r²SCAN gives B2 burnt lime (under 6 GPa pressure) an orientationally averaged effective hole mass (harmonic average) of 0.717 m_e.
r²SCAN predicts that Zn<sub>3</sub>HgCdSe<sub>5</sub> (space group Imm2) (under biaxial strain of +3% in the (001) plane, other dimensions fixed) has an orientationally averaged effective hole mass (harmonic average) of 0.201 m_e, an elastic strain energy of 15.82 meV per atom and an average in-plane normal stress (+ tensile, − compressive) of 3.310 GPa.
GGA-PBEsol predicts that ScTlO<sub>2</sub> (space group Ima2) has an orientationally averaged effective hole mass (harmonic average) of 1.293 m_e.
PBEsol+D3(BJ) gives carbon diselenide (CSe<sub>2</sub>) (space group Pbcn) an orientationally averaged effective hole mass (harmonic average) of 1.023 m_e.
PBEsol+D3(BJ) predicts that Ga<sub>4</sub>In<sub>2</sub>SeS<sub>5</sub> (space group Cm) (+1.8% shear, axes [010] and [100]) has an orientationally averaged effective hole mass (harmonic average) of 0.321 m_e.
r²SCAN gives Al<sub>4</sub>InP<sub>4</sub>Sb (space group R3m) an orientationally averaged effective hole mass (harmonic average) of 0.287 m_e.
rev-vdW-DF2 predicts that SnP (space group Cmc21) has an orientationally averaged effective hole mass (harmonic average) of 0.316 m_e.
GGA-PBEsol predicts that CsPbCO<sub>3</sub>H (space group P-6m2) (under 4.5 GPa pressure) has an orientationally averaged effective hole mass (harmonic average) of 0.117 m_e.
BEEF-vdW predicts that Zn<sub>3</sub>Pb<sub>2</sub>S<sub>5</sub> (space group R3m) (under 3 GPa pressure) has an orientationally averaged effective hole mass (harmonic average) of 0.648 m_e.
mBJ gives Hf<sub>3</sub>Ca<sub>4</sub>O<sub>10</sub> (space group I4/mmm) an orientationally averaged effective hole mass (harmonic average) of 1.769 m_e.
BLYP gives AgBC4N4 (space group P-43m) (remark: doubtful) an orientationally averaged effective hole mass (harmonic average) of 5.162 m_e.
HSE gives MgLi2GeS4 (space group I-42m) (remark: doubtful) an orientationally averaged effective hole mass (harmonic average) of 1.474 m_e.
PBEsol+U+SOC predicts that Al<sub>3</sub>CuP<sub>2</sub>Te<sub>2</sub> (space group P-4m2) has an orientationally averaged effective hole mass (harmonic average) of 0.291 m_e, an arithmetic mean of the Voigt and Reuss shear moduli of 32.07 GPa, a VRH Young's modulus of 83.39 GPa, a C11 of 122.1 GPa and a C12 of 33.82 GPa.
LDA gives C<sub>3</sub>HClTe<sub>3</sub> (space group P2<sub>1</sub>/c) (under 2 GPa pressure) an orientationally averaged effective hole mass (harmonic average) of 1.100 m_e.
r²SCAN+rVV10 predicts that Sn<sub>3</sub>MgO<sub>4</sub> (space group P4mm) has an orientationally averaged effective hole mass (harmonic average) of 1.534 m_e.
r²SCAN+rVV10 predicts that boron nitride (BN) (space group P-6m2) (+2% strain applied along the [1-100] axis) (remark: doubtful) has an orientationally averaged effective hole mass (harmonic average) of 1.316 m_e.